DFT results

Ge3S2Se4, nanosheet
functional: HSE06
remark: doubtful
valence band maximum below the vacuum level: 5.89 eV

Lu4Ti3O12 [R-3], -3% biaxial strain in the (0001) plane, other dimensions held
functional: PBEsol
energy relative to the unstrained structure: 36.27 meV/atom
⟨σ∥⟩ (tension positive): -18.15 GPa

ZrSiC2 [P3m1], (0001)-plane biaxial strain: -1.6%
functional: r²SCAN
lowest zone-center optical phonon frequency (negative if imaginary): -42.98 cm⁻¹

AlFe [Pm-3m], (001)-plane biaxial strain: +2.4%
functional: LDA
magnetic moment per atom: 0.36 μ_B/atom

SnGe2SiO8 [Pmm2]
functional: PBEsol
formation energy per atom: -1.93 eV atom⁻¹

AlGa2N3 [P3m1]
functional: PBE
hole effective mass (harmonic mean over directions): 0.466 mₑ

TiZrBa2O6 [P4/mmm]
functional: PBE
remark: without LO-TO splitting
top zone-centre optical mode: 712 cm⁻¹

cubic perovskite PbCsBr3, (111)-plane biaxial strain: -2%
functional: GW (G0W0@PBE)
calculated lowest direct bandgap: 2.718 eV

ordered Si0.25Ge0.75O2 [P3m1]
functional: SevenNet-l3i5 (machine-learned potential)
average volume per atom: 20.2 A^3/atom

BiSbTe3, nanosheet, strained +3.2% along both in-plane axes
functional: PBE+D3(BJ)
valence band maximum below the vacuum level: 5.31 eV

ordered Sc0.25Al0.75N [Cm], same cell size and shape as GaAl3N4
functional: HSE03
calculated VBM–CBM gap: 5.17 eV

CdPbSeTe [R3m], under 1.5 GPa pressure
functional: LDA
average volume per atom: 26.1 A^3/atom

Ge2N2O [Cmc2_1], +2.4% [001] uniaxial strain, lateral dimensions fixed
functional: PBEsol
calculated VBM–CBM gap: 2.38 eV

ReMoS2Se2 [Cm]
functional: PBE+D3(BJ)
average volume per atom: 18.2 A^3/atom

Mo4S4SeTe3 [Cm]
functional: GLLB-SC
calculated lowest direct bandgap: 0.603 eV

SnGeSb2Te5 [R3m], (0001)-plane biaxial strain: -1.2%
functional: rev-vdW-DF2
average volume per atom: 31.6 A^3/atom

MoNb [Cmm2], (001)-plane biaxial strain: -1.5%
functional: PBEsol
average volume per atom: 16.1 A^3/atom

CuCsO2 [Cmcm]
functional: PBEsol
remark: without LO-TO splitting
top zone-centre optical mode: 657 cm⁻¹

Al2YSi2 [P-3m1], +1.2% strain applied along the [1-100] axis
functional: LAK
calculated VBM–CBM gap: 0.00 eV
experiment: unstrained Al2YSi2 (CaAl2Si2 type, P-3m1): band gap = 0 eV (a metal, no gap)

ZnSnO2 [Pm], under 8 GPa pressure
functional: PET-OMat-S+D3(BJ) (machine-learned potential)
average volume per atom: 13.3 A^3/atom

In3NiY10 [P6_3/mmc]
functional: PBE
unit cell dimension a: 9.806 Å
c-axis lattice parameter: 9.642 Å

CsHSO4 [P2_1/c], -2.4% strain applied along the [100] axis
functional: HSE06@PBE
calculated lowest direct bandgap: 7.599 eV

L12 NiPt3
functional: PBE
magnetic moment per atom: 0.00 μ_B/atom

HfCoNiSi2 [C2]
functional: PBE
remark: doubtful: it includes the strain energy of another functional's geometry
energy per atom referenced to the I-4m2 atomic arrangement: -11.17 meV/atom